DFT results

## tantalum niobium nitride (Ta$_{2}$NbN$_{3}$) in P$\bar{6}$2c
PBEsol+DMFT results
long-time d-shell moment in the paramagnet (maximum over sites): 0.000 μ_B
largest equal-time local magnetic moment of any d shell: 1.569 μ_B
quasiparticle mass enhancement 1/Z: 1.024

## MgAl2TiO6 in R3
PBEsol+DMFT results
long-time d-shell moment in the paramagnet (maximum over sites): 0.042 μ_B
largest equal-time local magnetic moment of any d shell: 1.156 μ_B

## niobium ruthenium silicide (NbRu$_{3}$Si$_{4}$) in R3
PBEsol+DMFT results
long-time d-shell moment in the paramagnet (maximum over sites): 0.158 μ_B
largest equal-time local magnetic moment of any d shell: 1.724 μ_B
quasiparticle mass enhancement 1/Z: 1.113

## PdGeS$_{4}$ in P$\bar{1}$
PBEsol+DMFT results
long-time d-shell moment in the paramagnet (maximum over sites): 0.000 μ_B
largest equal-time local magnetic moment of any d shell: 0.996 μ_B